Relaxed structures from a DFT study of these cases:
- a 2-atom Bi cluster on bare InP(110)
- a single Bi adatom on bare InP(110)
- a 3-atom Bi cluster on bare InP(110)
- a 4-atom Bi cluster on bare InP(110)
- a 5-atom Bi cluster on bare InP(110)
- a 6-atom Bi cluster on bare InP(110)

They can include metastable forms and reference structures, such as a clean host or a free molecule. Learned potentials proposed many of the starting structures, and made any amorphous part.

A slab (BiIn30P30, net moment 1 μB), relaxed in r2SCAN+rVV10 with the first 24 atoms held:
61
Lattice="12.4857 0 0 0 11.7716 0 0 0 27.3" pbc="T T F"
P 2.081 1.657 2.001
P 6.243 1.657 2.001
P 10.405 1.657 2.001
P 2.081 7.543 2.001
P 6.243 7.543 2.001
P 10.405 7.543 2.001
In 0 0.414 2.651
In 4.162 0.414 2.651
In 8.324 0.414 2.651
In 0 6.3 2.651
In 4.162 6.3 2.651
In 8.324 6.3 2.651
In 2.081 2.927 4.232
In 6.243 2.927 4.232
In 10.405 2.927 4.232
In 2.081 8.813 4.232
In 6.243 8.813 4.232
In 10.405 8.813 4.232
P 0 4.406 4.312
P 4.162 4.406 4.312
P 8.324 4.406 4.312
P 0 10.292 4.312
P 4.162 10.292 4.312
P 8.324 10.292 4.312
P 2.082 7.315 6.327
In 8.324 0.033 6.391
In 4.184 0.056 6.366
In 12.465 0.056 6.366
P 2.082 1.528 6.388
P 6.252 1.551 6.411
P 10.397 1.551 6.411
In 8.325 5.835 6.427
In 4.193 5.86 6.404
In 12.457 5.859 6.404
P 6.261 7.367 6.386
P 10.389 7.367 6.386
In 2.082 8.895 8.301
P 4.173 10.322 8.386
P 12.475 10.321 8.385
P 0.015 4.415 8.528
P 4.147 4.417 8.528
P 8.324 4.35 8.535
In 6.241 8.849 8.487
In 10.407 8.849 8.487
P 8.324 10.31 8.459
In 2.082 2.868 8.588
In 6.208 2.861 8.656
In 10.44 2.86 8.656
In 8.324 6.31 10.108
In 4.278 6.358 10.122
In 12.369 6.357 10.121
In 8.323 0.377 10.204
In 0.079 0.128 10.39
In 4.082 0.131 10.389
P 2.08 7.609 10.574
P 6.185 1.52 10.838
P 10.463 1.518 10.837
P 2.08 1.65 10.802
P 6.292 7.641 10.779
P 10.356 7.641 10.778
Bi 2.082 9.982 11.882

A slab (BiIn30P30, net moment 1 μB), relaxed in PBEsol with the first 24 atoms held:
61
Lattice="12.4857 0 0 0 11.7716 0 0 0 27.3" pbc="T T F"
P 2.081 1.657 2.001
P 6.243 1.657 2.001
P 10.405 1.657 2.001
P 2.081 7.543 2.001
P 6.243 7.543 2.001
P 10.405 7.543 2.001
In 0 0.414 2.651
In 4.162 0.414 2.651
In 8.324 0.414 2.651
In 0 6.3 2.651
In 4.162 6.3 2.651
In 8.324 6.3 2.651
In 2.081 2.927 4.232
In 6.243 2.927 4.232
In 10.405 2.927 4.232
In 2.081 8.813 4.232
In 6.243 8.813 4.232
In 10.405 8.813 4.232
P 0 4.406 4.312
P 4.162 4.406 4.312
P 8.324 4.406 4.312
P 0 10.292 4.312
P 4.162 10.292 4.312
P 8.324 10.292 4.312
P 2.081 7.315 6.322
In 8.324 0.04 6.385
In 4.185 0.064 6.357
In 12.463 0.064 6.357
P 2.081 1.528 6.385
P 6.252 1.555 6.409
P 10.396 1.555 6.409
In 8.324 5.841 6.421
In 4.192 5.865 6.4
In 12.456 5.865 6.4
P 6.261 7.368 6.38
P 10.387 7.368 6.38
In 2.081 8.899 8.291
P 4.175 10.322 8.371
P 8.324 10.312 8.448
P 12.473 10.323 8.371
P 8.324 4.348 8.522
P 0.02 4.416 8.521
P 4.143 4.416 8.521
In 6.242 8.851 8.475
In 10.406 8.851 8.475
In 2.081 2.862 8.585
In 6.207 2.867 8.65
In 10.441 2.866 8.65
In 8.324 6.322 10.075
In 4.278 6.377 10.093
In 12.369 6.377 10.092
In 8.324 0.392 10.175
In 0.075 0.129 10.367
In 4.087 0.13 10.366
P 2.081 7.63 10.567
P 6.182 1.523 10.828
P 10.466 1.522 10.828
P 2.081 1.643 10.799
P 6.296 7.65 10.764
P 10.351 7.65 10.764
Bi 2.081 10.01 11.833

A slab (BiIn30P30, net moment 1 μB), relaxed in rev-vdW-DF2 with the first 24 atoms held:
61
Lattice="12.4857 0 0 0 11.7716 0 0 0 27.3" pbc="T T F"
P 2.081 1.657 2.001
P 6.243 1.657 2.001
P 10.405 1.657 2.001
P 2.081 7.543 2.001
P 6.243 7.543 2.001
P 10.405 7.543 2.001
In 0 0.414 2.651
In 4.162 0.414 2.651
In 8.324 0.414 2.651
In 0 6.3 2.651
In 4.162 6.3 2.651
In 8.324 6.3 2.651
In 2.081 2.927 4.232
In 6.243 2.927 4.232
In 10.405 2.927 4.232
In 2.081 8.813 4.232
In 6.243 8.813 4.232
In 10.405 8.813 4.232
P 0 4.406 4.312
P 4.162 4.406 4.312
P 8.324 4.406 4.312
P 0 10.292 4.312
P 4.162 10.292 4.312
P 8.324 10.292 4.312
In 4.184 0.047 6.399
In 8.324 0.027 6.423
In 12.464 0.047 6.399
P 2.081 1.534 6.419
P 6.252 1.56 6.444
P 10.396 1.56 6.444
In 4.193 5.853 6.436
In 12.456 5.853 6.436
P 2.082 7.322 6.357
P 6.261 7.376 6.417
P 10.387 7.376 6.417
In 8.324 5.83 6.458
In 2.081 8.882 8.366
P 4.173 10.332 8.453
P 8.324 10.315 8.519
P 12.475 10.331 8.452
P 0.017 4.414 8.583
P 4.146 4.414 8.583
P 8.324 4.351 8.59
In 6.239 8.833 8.554
In 10.409 8.833 8.554
In 2.081 2.842 8.657
In 6.209 2.842 8.726
In 10.439 2.841 8.727
In 4.286 6.342 10.228
In 8.324 6.299 10.211
In 12.361 6.341 10.228
In 8.324 0.366 10.313
In 0.079 0.109 10.51
In 4.083 0.111 10.51
P 2.081 7.621 10.675
P 2.081 1.673 10.92
P 6.295 7.667 10.895
P 10.353 7.667 10.894
P 6.182 1.541 10.958
P 10.466 1.541 10.958
Bi 2.08 9.978 12.017

A slab (Bi2In30P30), relaxed in r2SCAN+rVV10 with the first 24 atoms held:
62
Lattice="12.4857 0 0 0 11.7716 0 0 0 27.3" pbc="T T F"
P 2.081 1.657 2.001
P 6.243 1.657 2.001
P 10.405 1.657 2.001
P 2.081 7.543 2.001
P 6.243 7.543 2.001
P 10.405 7.543 2.001
In 0 0.414 2.651
In 4.162 0.414 2.651
In 8.324 0.414 2.651
In 0 6.3 2.651
In 4.162 6.3 2.651
In 8.324 6.3 2.651
In 2.081 2.927 4.232
In 6.243 2.927 4.232
In 10.405 2.927 4.232
In 2.081 8.813 4.232
In 6.243 8.813 4.232
In 10.405 8.813 4.232
P 0 4.406 4.312
P 4.162 4.406 4.312
P 8.324 4.406 4.312
P 0 10.292 4.312
P 4.162 10.292 4.312
P 8.324 10.292 4.312
P 2.08 7.333 6.349
In 0.004 0.036 6.398
In 8.335 0.023 6.396
In 4.172 0.07 6.367
P 6.26 1.536 6.403
P 10.415 1.537 6.404
P 2.076 1.555 6.432
In 8.308 5.832 6.415
In 4.183 5.87 6.396
In 12.461 5.883 6.394
P 6.262 7.357 6.367
P 10.371 7.355 6.374
P 4.216 10.271 8.323
In 2.13 8.871 8.374
P 12.476 10.237 8.396
P 4.167 4.406 8.508
P 8.274 4.366 8.519
In 6.272 8.815 8.474
In 10.389 8.805 8.486
P 8.337 10.309 8.473
In 10.393 2.914 8.596
In 2.024 3.01 8.593
P 12.449 4.496 8.552
In 6.19 2.814 8.656
In 4.309 6.32 10.112
In 8.347 6.299 10.122
In 8.308 0.406 10.195
In 12.424 6.425 10.19
In 12.374 0.111 10.286
P 2.129 1.368 10.505
In 4.202 11.634 10.458
P 2.184 7.608 10.644
P 6.155 1.486 10.844
P 10.412 1.624 10.777
P 6.309 7.624 10.78
P 10.36 7.652 10.808
Bi 3.161 9.56 12.395
Bi 1.329 0.085 12.825

A slab (Bi2In30P30), relaxed in r2SCAN+rVV10 with the first 24 atoms held:
62
Lattice="12.4857 0 0 0 11.7716 0 0 0 27.3" pbc="T T F"
P 2.081 1.657 2.001
P 6.243 1.657 2.001
P 10.405 1.657 2.001
P 2.081 7.543 2.001
P 6.243 7.543 2.001
P 10.405 7.543 2.001
In 0 0.414 2.651
In 4.162 0.414 2.651
In 8.324 0.414 2.651
In 0 6.3 2.651
In 4.162 6.3 2.651
In 8.324 6.3 2.651
In 2.081 2.927 4.232
In 6.243 2.927 4.232
In 10.405 2.927 4.232
In 2.081 8.813 4.232
In 6.243 8.813 4.232
In 10.405 8.813 4.232
P 0 4.406 4.312
P 4.162 4.406 4.312
P 8.324 4.406 4.312
P 0 10.292 4.312
P 4.162 10.292 4.312
P 8.324 10.292 4.312
P 2.095 1.426 6.321
P 6.283 1.459 6.366
P 10.427 1.492 6.399
In 8.31 5.901 6.405
In 12.445 5.933 6.389
In 4.142 5.954 6.368
P 2.048 7.419 6.386
P 6.244 7.425 6.398
P 10.364 7.434 6.418
In 8.377 11.731 6.43
In 12.481 11.727 6.41
In 4.197 11.75 6.383
In 2.059 3.019 8.283
In 6.161 3.045 8.351
P 12.484 4.447 8.422
P 4.12 4.497 8.416
P 4.155 10.229 8.44
In 10.405 2.995 8.487
P 8.302 4.426 8.501
P 0.031 10.207 8.488
In 6.287 8.777 8.608
P 8.357 10.323 8.585
In 2.123 8.638 8.662
In 10.474 8.672 8.71
In 4.017 0.327 10.05
In 12.148 0.311 10.071
In 8.232 0.521 10.178
In 8.475 6.309 10.232
P 1.856 1.554 10.446
In 4.366 5.985 10.533
P 5.951 1.787 10.642
In 0.395 5.783 10.588
P 10.295 1.79 10.817
P 6.38 7.544 10.793
P 10.685 7.283 10.853
P 2.29 7.453 10.851
Bi 1.685 3.393 12.305
Bi 4.785 3.657 12.362

A slab (Bi2In30P30, net moment 2 μB), relaxed in r2SCAN+rVV10 with the first 24 atoms held:
62
Lattice="12.4857 0 0 0 11.7716 0 0 0 27.3" pbc="T T F"
P 2.081 1.657 2.001
P 6.243 1.657 2.001
P 10.405 1.657 2.001
P 2.081 7.543 2.001
P 6.243 7.543 2.001
P 10.405 7.543 2.001
In 0 0.414 2.651
In 4.162 0.414 2.651
In 8.324 0.414 2.651
In 0 6.3 2.651
In 4.162 6.3 2.651
In 8.324 6.3 2.651
In 2.081 2.927 4.232
In 6.243 2.927 4.232
In 10.405 2.927 4.232
In 2.081 8.813 4.232
In 6.243 8.813 4.232
In 10.405 8.813 4.232
P 0 4.406 4.312
P 4.162 4.406 4.312
P 8.324 4.406 4.312
P 0 10.292 4.312
P 4.162 10.292 4.312
P 8.324 10.292 4.312
P 2.083 1.427 6.32
P 6.262 1.492 6.391
P 10.388 1.491 6.39
In 4.176 5.932 6.375
In 8.323 5.913 6.393
In 12.471 5.934 6.373
P 2.082 7.415 6.389
P 6.249 7.427 6.408
P 10.397 7.426 6.407
In 8.324 11.73 6.423
In 4.199 11.752 6.397
In 12.452 11.752 6.398
In 2.079 2.984 8.306
P 0.001 4.433 8.404
P 4.16 4.433 8.411
In 6.237 2.964 8.505
In 10.412 2.964 8.501
P 8.324 4.422 8.466
P 8.327 10.242 8.527
P 0.004 10.296 8.506
P 4.157 10.3 8.508
In 10.434 8.742 8.643
In 2.081 8.774 8.581
In 6.217 8.751 8.641
In 4.29 0.445 10.122
In 8.323 0.421 10.111
In 12.352 0.44 10.121
In 8.327 6.267 10.201
In 0.088 6.052 10.377
In 4.081 6.081 10.36
P 2.076 1.657 10.553
P 6.289 1.744 10.79
P 10.357 1.745 10.788
P 6.199 7.428 10.834
P 10.46 7.418 10.835
P 2.08 7.569 10.789
Bi 2.074 4.036 11.866
Bi 1.953 2.826 14.537

A slab (Bi2In30P30), relaxed in PBEsol with the first 24 atoms held:
62
Lattice="12.4857 0 0 0 11.7716 0 0 0 27.3" pbc="T T F"
P 2.081 1.657 2.001
P 6.243 1.657 2.001
P 10.405 1.657 2.001
P 2.081 7.543 2.001
P 6.243 7.543 2.001
P 10.405 7.543 2.001
In 0 0.414 2.651
In 4.162 0.414 2.651
In 8.324 0.414 2.651
In 0 6.3 2.651
In 4.162 6.3 2.651
In 8.324 6.3 2.651
In 2.081 2.927 4.232
In 6.243 2.927 4.232
In 10.405 2.927 4.232
In 2.081 8.813 4.232
In 6.243 8.813 4.232
In 10.405 8.813 4.232
P 0 4.406 4.312
P 4.162 4.406 4.312
P 8.324 4.406 4.312
P 0 10.292 4.312
P 4.162 10.292 4.312
P 8.324 10.292 4.312
P 2.079 7.334 6.341
In 0.003 0.042 6.388
In 8.335 0.029 6.387
In 4.172 0.076 6.357
P 6.26 1.538 6.397
P 10.414 1.54 6.398
P 2.075 1.555 6.427
In 8.307 5.84 6.407
In 4.183 5.877 6.388
In 12.459 5.891 6.385
P 6.261 7.36 6.36
P 10.37 7.358 6.367
P 4.215 10.272 8.306
In 2.129 8.871 8.361
P 12.476 10.236 8.378
P 4.168 4.404 8.492
P 8.275 4.368 8.503
P 12.445 4.497 8.535
In 6.271 8.818 8.461
In 10.388 8.809 8.472
P 8.336 10.309 8.458
In 6.193 2.818 8.642
In 10.391 2.918 8.584
In 2.021 3.017 8.576
In 4.309 6.332 10.075
In 8.34 6.315 10.085
In 12.384 0.129 10.244
In 8.312 0.42 10.156
In 12.42 6.439 10.155
In 4.211 11.643 10.426
P 2.141 1.372 10.481
P 2.183 7.61 10.627
P 6.16 1.492 10.826
P 10.418 1.625 10.761
P 6.303 7.637 10.765
P 10.353 7.659 10.788
Bi 3.157 9.564 12.352
Bi 1.345 0.095 12.788

A slab (Bi2In30P30), relaxed in rev-vdW-DF2 with the first 24 atoms held:
62
Lattice="12.4857 0 0 0 11.7716 0 0 0 27.3" pbc="T T F"
P 2.081 1.657 2.001
P 6.243 1.657 2.001
P 10.405 1.657 2.001
P 2.081 7.543 2.001
P 6.243 7.543 2.001
P 10.405 7.543 2.001
In 0 0.414 2.651
In 4.162 0.414 2.651
In 8.324 0.414 2.651
In 0 6.3 2.651
In 4.162 6.3 2.651
In 8.324 6.3 2.651
In 2.081 2.927 4.232
In 6.243 2.927 4.232
In 10.405 2.927 4.232
In 2.081 8.813 4.232
In 6.243 8.813 4.232
In 10.405 8.813 4.232
P 0 4.406 4.312
P 4.162 4.406 4.312
P 8.324 4.406 4.312
P 0 10.292 4.312
P 4.162 10.292 4.312
P 8.324 10.292 4.312
In 0.001 0.026 6.427
In 8.333 0.013 6.428
In 4.171 0.059 6.4
P 6.26 1.542 6.433
P 10.412 1.543 6.432
In 8.306 5.832 6.442
In 4.184 5.863 6.427
In 12.459 5.883 6.422
P 2.082 7.343 6.379
P 6.259 7.37 6.398
P 10.37 7.369 6.405
P 2.073 1.559 6.462
In 2.136 8.854 8.443
P 4.215 10.291 8.403
In 6.266 8.802 8.542
P 12.482 10.246 8.46
P 8.336 10.314 8.536
P 4.166 4.391 8.554
P 8.269 4.372 8.565
P 12.437 4.503 8.599
In 10.393 8.793 8.554
In 6.195 2.792 8.721
In 10.385 2.902 8.654
In 2.007 2.995 8.655
In 4.314 6.288 10.21
In 8.341 6.289 10.22
In 8.323 0.402 10.301
In 12.41 6.406 10.303
In 12.402 0.127 10.369
In 4.213 11.641 10.568
P 2.159 1.418 10.652
P 2.185 7.603 10.743
P 10.433 1.654 10.882
P 6.301 7.643 10.89
P 10.349 7.678 10.921
P 6.167 1.516 10.963
Bi 3.174 9.551 12.517
Bi 1.314 0.076 12.961

A slab (Bi2In30P30, net moment 2 μB), relaxed in PBEsol with the first 24 atoms held:
62
Lattice="12.4857 0 0 0 11.7716 0 0 0 27.3" pbc="T T F"
P 2.081 1.657 2.001
P 6.243 1.657 2.001
P 10.405 1.657 2.001
P 2.081 7.543 2.001
P 6.243 7.543 2.001
P 10.405 7.543 2.001
In 0 0.414 2.651
In 4.162 0.414 2.651
In 8.324 0.414 2.651
In 0 6.3 2.651
In 4.162 6.3 2.651
In 8.324 6.3 2.651
In 2.081 2.927 4.232
In 6.243 2.927 4.232
In 10.405 2.927 4.232
In 2.081 8.813 4.232
In 6.243 8.813 4.232
In 10.405 8.813 4.232
P 0 4.406 4.312
P 4.162 4.406 4.312
P 8.324 4.406 4.312
P 0 10.292 4.312
P 4.162 10.292 4.312
P 8.324 10.292 4.312
P 2.082 1.428 6.313
P 6.261 1.495 6.385
P 10.388 1.494 6.384
In 4.176 5.938 6.368
In 8.323 5.919 6.385
In 12.47 5.939 6.366
P 2.081 7.415 6.385
P 6.249 7.428 6.403
P 10.397 7.428 6.402
In 8.324 11.738 6.415
In 4.198 11.759 6.391
In 12.452 11.759 6.391
In 2.079 2.985 8.296
P 0 4.433 8.393
P 4.16 4.433 8.4
In 6.237 2.967 8.492
In 10.411 2.966 8.49
P 8.324 4.423 8.454
P 8.327 10.242 8.511
P 0.007 10.295 8.494
P 4.154 10.297 8.495
In 10.434 8.748 8.632
In 2.081 8.772 8.572
In 6.218 8.755 8.629
In 8.323 0.432 10.076
In 4.291 0.459 10.088
In 12.35 0.454 10.087
In 8.328 6.285 10.166
In 0.084 6.069 10.343
In 4.086 6.096 10.328
P 2.076 1.664 10.541
P 6.291 1.75 10.773
P 10.355 1.751 10.772
P 6.2 7.438 10.82
P 10.459 7.429 10.822
P 2.08 7.57 10.782
Bi 2.073 4.051 11.83
Bi 1.958 2.867 14.497

A slab (Bi2In30P30, net moment 2 μB), relaxed in rev-vdW-DF2 with the first 24 atoms held:
62
Lattice="12.4857 0 0 0 11.7716 0 0 0 27.3" pbc="T T F"
P 2.081 1.657 2.001
P 6.243 1.657 2.001
P 10.405 1.657 2.001
P 2.081 7.543 2.001
P 6.243 7.543 2.001
P 10.405 7.543 2.001
In 0 0.414 2.651
In 4.162 0.414 2.651
In 8.324 0.414 2.651
In 0 6.3 2.651
In 4.162 6.3 2.651
In 8.324 6.3 2.651
In 2.081 2.927 4.232
In 6.243 2.927 4.232
In 10.405 2.927 4.232
In 2.081 8.813 4.232
In 6.243 8.813 4.232
In 10.405 8.813 4.232
P 0 4.406 4.312
P 4.162 4.406 4.312
P 8.324 4.406 4.312
P 0 10.292 4.312
P 4.162 10.292 4.312
P 8.324 10.292 4.312
P 2.082 1.434 6.349
P 6.262 1.503 6.423
P 10.387 1.502 6.422
In 4.176 5.923 6.409
In 8.323 5.905 6.425
In 12.47 5.924 6.407
P 2.081 7.42 6.42
P 6.249 7.434 6.44
P 10.397 7.434 6.439
In 4.2 11.747 6.429
In 12.45 11.747 6.429
In 8.324 11.726 6.454
In 2.079 2.966 8.374
P 0.002 4.441 8.473
P 4.158 4.441 8.48
P 8.324 4.427 8.527
In 6.235 2.948 8.574
In 10.414 2.948 8.571
In 2.081 8.752 8.649
P 8.327 10.245 8.58
P 0.003 10.293 8.558
P 4.158 10.296 8.559
In 6.22 8.731 8.709
In 10.431 8.723 8.712
In 4.302 0.422 10.229
In 8.323 0.41 10.216
In 12.34 0.417 10.228
In 8.328 6.258 10.311
In 0.087 6.053 10.485
In 4.083 6.081 10.468
P 2.076 1.651 10.652
P 6.291 1.769 10.908
P 10.354 1.77 10.907
P 2.08 7.601 10.909
P 10.458 7.449 10.958
P 6.201 7.458 10.957
Bi 2.074 4.028 11.981
Bi 1.952 2.786 14.643

A slab (Bi3In30P30, net moment 1 μB), relaxed in r2SCAN+rVV10 with the first 24 atoms held:
63
Lattice="12.4857 0 0 0 11.7716 0 0 0 27.3" pbc="T T F"
P 2.081 1.657 2.001
P 6.243 1.657 2.001
P 10.405 1.657 2.001
P 2.081 7.543 2.001
P 6.243 7.543 2.001
P 10.405 7.543 2.001
In 0 0.414 2.651
In 4.162 0.414 2.651
In 8.324 0.414 2.651
In 0 6.3 2.651
In 4.162 6.3 2.651
In 8.324 6.3 2.651
In 2.081 2.927 4.232
In 6.243 2.927 4.232
In 10.405 2.927 4.232
In 2.081 8.813 4.232
In 6.243 8.813 4.232
In 10.405 8.813 4.232
P 0 4.406 4.312
P 4.162 4.406 4.312
P 8.324 4.406 4.312
P 0 10.292 4.312
P 4.162 10.292 4.312
P 8.324 10.292 4.312
P 6.255 1.443 6.343
In 4.137 0.002 6.381
P 2.061 1.484 6.375
P 10.451 1.468 6.377
In 4.147 5.946 6.373
In 8.336 5.916 6.406
In 12.473 5.901 6.404
P 2.062 7.414 6.4
P 6.251 7.421 6.401
P 10.401 7.426 6.408
In 0.023 11.709 6.424
In 8.363 11.766 6.398
In 6.228 2.999 8.349
P 4.139 4.398 8.35
P 8.353 4.383 8.421
In 2.067 2.947 8.48
In 10.42 2.931 8.481
P 12.484 4.432 8.495
In 6.238 8.897 8.521
P 0.029 10.232 8.527
P 4.115 10.293 8.476
In 10.39 8.774 8.622
P 8.328 10.365 8.551
In 2.121 8.674 8.659
In 3.968 0.415 10.087
In 12.443 0.406 10.119
In 8.377 0.518 10.185
In 0.056 6.3 10.232
P 6.291 7.205 10.381
In 4.2 5.69 10.541
In 8.496 5.852 10.502
P 6.108 1.685 10.596
P 1.996 1.737 10.781
P 10.429 1.763 10.806
P 10.424 7.497 10.807
P 2.24 7.352 10.854
Bi 5.214 3.53 12.401
Bi 6.574 7.677 12.941
Bi 7.774 4.909 13.173

A slab (Bi3In30P30, net moment 1 μB), relaxed in r2SCAN+rVV10 with the first 24 atoms held:
63
Lattice="12.4857 0 0 0 11.7716 0 0 0 27.3" pbc="T T F"
P 2.081 1.657 2.001
P 6.243 1.657 2.001
P 10.405 1.657 2.001
P 2.081 7.543 2.001
P 6.243 7.543 2.001
P 10.405 7.543 2.001
In 0 0.414 2.651
In 4.162 0.414 2.651
In 8.324 0.414 2.651
In 0 6.3 2.651
In 4.162 6.3 2.651
In 8.324 6.3 2.651
In 2.081 2.927 4.232
In 6.243 2.927 4.232
In 10.405 2.927 4.232
In 2.081 8.813 4.232
In 6.243 8.813 4.232
In 10.405 8.813 4.232
P 0 4.406 4.312
P 4.162 4.406 4.312
P 8.324 4.406 4.312
P 0 10.292 4.312
P 4.162 10.292 4.312
P 8.324 10.292 4.312
P 6.258 7.325 6.328
In 8.334 0.005 6.398
In 12.46 0.032 6.389
In 4.157 0.08 6.35
P 2.055 1.527 6.396
P 6.273 1.518 6.382
P 10.385 1.543 6.409
In 0.014 5.848 6.42
In 4.158 5.853 6.431
In 8.354 5.861 6.414
P 2.083 7.356 6.364
P 10.428 7.373 6.403
In 6.173 8.862 8.333
In 2.097 8.923 8.38
P 4.161 10.363 8.366
P 0.059 4.334 8.507
P 4.185 4.332 8.472
In 10.393 8.843 8.514
P 8.3 10.293 8.486
P 12.466 10.324 8.472
In 6.236 2.838 8.597
In 10.392 2.95 8.588
P 8.285 4.453 8.557
In 2.178 2.772 8.664
In 12.319 6.235 10.118
In 0.07 0.416 10.192
In 8.345 0.424 10.173
In 8.324 6.381 10.205
P 2.099 7.34 10.386
P 6.042 7.504 10.506
In 4.328 11.681 10.546
In 4.135 5.736 10.566
P 6.253 1.604 10.811
P 10.447 1.646 10.795
P 10.389 7.637 10.831
P 2.236 1.454 10.863
Bi 5.333 9.363 12.308
Bi 2.556 8.228 12.837
Bi 3.456 5.388 13.345

A slab (Bi3In30P30, net moment 1 μB), relaxed in r2SCAN+rVV10 with the first 24 atoms held:
63
Lattice="12.4857 0 0 0 11.7716 0 0 0 27.3" pbc="T T F"
P 2.081 1.657 2.001
P 6.243 1.657 2.001
P 10.405 1.657 2.001
P 2.081 7.543 2.001
P 6.243 7.543 2.001
P 10.405 7.543 2.001
In 0 0.414 2.651
In 4.162 0.414 2.651
In 8.324 0.414 2.651
In 0 6.3 2.651
In 4.162 6.3 2.651
In 8.324 6.3 2.651
In 2.081 2.927 4.232
In 6.243 2.927 4.232
In 10.405 2.927 4.232
In 2.081 8.813 4.232
In 6.243 8.813 4.232
In 10.405 8.813 4.232
P 0 4.406 4.312
P 4.162 4.406 4.312
P 8.324 4.406 4.312
P 0 10.292 4.312
P 4.162 10.292 4.312
P 8.324 10.292 4.312
In 0.002 0.004 6.405
In 4.156 0.009 6.396
In 8.346 0.016 6.399
P 2.084 1.514 6.403
P 6.247 1.498 6.361
P 10.416 1.517 6.395
In 4.147 5.904 6.387
In 8.351 5.906 6.384
In 12.482 5.853 6.413
P 2.059 7.382 6.384
P 6.248 7.376 6.381
P 10.432 7.389 6.385
In 6.256 3.03 8.41
P 4.16 10.232 8.44
P 4.143 4.438 8.483
P 8.361 4.437 8.48
P 12.45 4.366 8.504
In 2.057 8.792 8.536
In 6.304 8.83 8.501
In 10.394 8.824 8.523
P 0.001 10.304 8.499
P 8.349 10.325 8.45
In 10.364 2.832 8.617
In 2.075 2.92 8.573
In 4.056 0.29 10.147
In 8.366 6.32 10.148
In 12.481 6.288 10.132
In 12.456 0.415 10.196
In 4.144 6.332 10.154
P 6.301 1.43 10.366
In 8.421 11.689 10.632
P 2.081 1.65 10.821
P 10.355 1.592 10.845
P 2.062 7.56 10.797
P 6.269 7.571 10.76
P 10.427 7.579 10.788
Bi 5.734 2.537 12.644
Bi 7.472 9.888 12.711
Bi 5.639 11.694 13.994

A slab (Bi3In30P30, net moment 1 μB), relaxed in r2SCAN+rVV10 with the first 24 atoms held:
63
Lattice="12.4857 0 0 0 11.7716 0 0 0 27.3" pbc="T T F"
P 2.081 1.657 2.001
P 6.243 1.657 2.001
P 10.405 1.657 2.001
P 2.081 7.543 2.001
P 6.243 7.543 2.001
P 10.405 7.543 2.001
In 0 0.414 2.651
In 4.162 0.414 2.651
In 8.324 0.414 2.651
In 0 6.3 2.651
In 4.162 6.3 2.651
In 8.324 6.3 2.651
In 2.081 2.927 4.232
In 6.243 2.927 4.232
In 10.405 2.927 4.232
In 2.081 8.813 4.232
In 6.243 8.813 4.232
In 10.405 8.813 4.232
P 0 4.406 4.312
P 4.162 4.406 4.312
P 8.324 4.406 4.312
P 0 10.292 4.312
P 4.162 10.292 4.312
P 8.324 10.292 4.312
P 6.239 1.431 6.32
In 8.337 5.966 6.348
P 2.065 1.491 6.402
P 10.414 1.482 6.393
In 0.021 5.915 6.39
In 4.161 5.904 6.391
P 2.102 7.415 6.396
P 6.231 7.416 6.391
P 10.432 7.421 6.403
In 4.133 11.746 6.409
In 8.345 11.738 6.435
In 12.481 11.731 6.424
In 6.276 2.981 8.309
In 10.355 3.069 8.405
P 8.291 4.489 8.38
In 2.087 2.951 8.526
P 0.013 4.436 8.472
P 4.168 4.42 8.469
P 12.458 10.193 8.492
P 4.192 10.306 8.526
P 8.321 10.254 8.512
In 6.262 8.747 8.604
In 2.104 8.789 8.589
In 10.331 8.677 8.671
In 0.161 0.345 10.072
In 4.135 0.46 10.156
In 4.15 6.274 10.212
In 12.418 6.284 10.204
In 8.407 0.078 10.453
P 6.371 1.64 10.489
P 10.517 1.586 10.497
In 8.152 5.881 10.515
P 2.103 1.724 10.82
P 2.043 7.508 10.81
P 6.212 7.535 10.822
P 10.264 7.356 10.869
Bi 6.528 3.746 12.102
Bi 9.835 0.529 12.918
Bi 8.454 2.822 14.149

A slab (Bi3In30P30, net moment 1 μB), relaxed in r2SCAN+rVV10 with the first 24 atoms held:
63
Lattice="12.4857 0 0 0 11.7716 0 0 0 27.3" pbc="T T F"
P 2.081 1.657 2.001
P 6.243 1.657 2.001
P 10.405 1.657 2.001
P 2.081 7.543 2.001
P 6.243 7.543 2.001
P 10.405 7.543 2.001
In 0 0.414 2.651
In 4.162 0.414 2.651
In 8.324 0.414 2.651
In 0 6.3 2.651
In 4.162 6.3 2.651
In 8.324 6.3 2.651
In 2.081 2.927 4.232
In 6.243 2.927 4.232
In 10.405 2.927 4.232
In 2.081 8.813 4.232
In 6.243 8.813 4.232
In 10.405 8.813 4.232
P 0 4.406 4.312
P 4.162 4.406 4.312
P 8.324 4.406 4.312
P 0 10.292 4.312
P 4.162 10.292 4.312
P 8.324 10.292 4.312
P 6.246 7.263 6.268
In 0.003 0.011 6.406
In 4.14 0.062 6.374
In 8.355 0.064 6.372
P 2.066 1.546 6.415
P 6.247 1.529 6.4
P 10.429 1.546 6.414
In 0.002 5.836 6.438
In 4.104 5.851 6.415
In 8.388 5.853 6.412
P 2.062 7.378 6.397
P 10.431 7.379 6.396
In 6.25 8.962 8.082
P 4.15 10.32 8.418
P 8.342 10.329 8.416
P 4.17 4.419 8.518
P 8.317 4.426 8.517
In 2.093 8.809 8.539
In 10.394 8.81 8.538
P 0.002 10.284 8.474
In 6.246 2.894 8.596
P 12.48 4.361 8.553
In 2.113 2.872 8.651
In 10.364 2.862 8.657
In 12.478 0.367 10.196
In 0.004 6.306 10.161
In 4.013 6.206 10.308
In 8.484 6.202 10.315
P 6.248 7.645 10.338
In 4.239 0.193 10.378
In 8.228 0.16 10.409
P 2.119 1.535 10.839
P 10.35 1.521 10.845
P 6.239 1.677 10.813
P 2.039 7.631 10.83
P 10.456 7.63 10.829
Bi 6.238 9.805 11.909
Bi 6.254 5.589 12.26
Bi 6.303 7.878 14.2
